DFT results

Ba4HgZnAs4 in #23, temperature: 300 by Boltzmann equation in r2SCAN+rVV10 -> average lattice thermal conductivity at room temperature (r2SCAN+rVV10) 0.74 W m⁻¹ K⁻¹
Fr4CdP2 in #166, temperature: 300 by Boltzmann equation in r2SCAN+rVV10 -> average lattice thermal conductivity at room temperature (r2SCAN+rVV10) 0.54 W m⁻¹ K⁻¹
BaI2 (barium diiodide) in #225, temperature: 300 by Boltzmann equation in r2SCAN+rVV10 -> average lattice thermal conductivity at room temperature (r2SCAN+rVV10) 1.24 W m⁻¹ K⁻¹
RbSrBi in #129, temperature: 300 by Boltzmann equation in r2SCAN+rVV10 -> average lattice thermal conductivity at room temperature (r2SCAN+rVV10) 0.65 W m⁻¹ K⁻¹
Ac2Br5Cl in #38, temperature: 300 by Boltzmann equation in r2SCAN+rVV10 -> average lattice thermal conductivity at room temperature (r2SCAN+rVV10) 1.28 W m⁻¹ K⁻¹
B3 magnesium monosulfide, temperature: 300 by Boltzmann equation in r2SCAN+rVV10 -> average lattice thermal conductivity at room temperature (r2SCAN+rVV10) 42.0 W m⁻¹ K⁻¹, minimum over directions of the lattice thermal conductivity κ_l at room temperature from r2SCAN Boltzmann transport 42.04 W m⁻¹ K⁻¹, lattice thermal conductivity anisotropy ratio κ_max/κ_min at room temperature (BTE, r2SCAN) 1.00, mean relative spectral width of the phonon modes at room temperature from Boltzmann transport theory at the r²SCAN level 0.7 %, fractional contribution of intermode tunnelling to κ_ph at room temperature from the phonon Boltzmann equation in r2SCAN 0.0 %
α-PbO2-type calcium dichloride by Boltzmann equation in r2SCAN+rVV10 -> average lattice thermal conductivity at room temperature (r2SCAN+rVV10) 1.94 W m⁻¹ K⁻¹, minimum over directions of the lattice thermal conductivity κ_l at room temperature from r2SCAN Boltzmann transport 1.74 W m⁻¹ K⁻¹, fractional contribution of intermode tunnelling to κ_ph at room temperature from the phonon Boltzmann equation in r2SCAN 17 %, mean relative spectral width of the phonon modes at room temperature from Boltzmann transport theory at the r²SCAN level 3.3 %, lattice thermal conductivity anisotropy ratio κ_max/κ_min at room temperature (BTE, r2SCAN) 1.22 [experiment: CaCl2 (Pnnm): thermal conductivity = 0.04 W/(cm K), or 4 W/(m K)]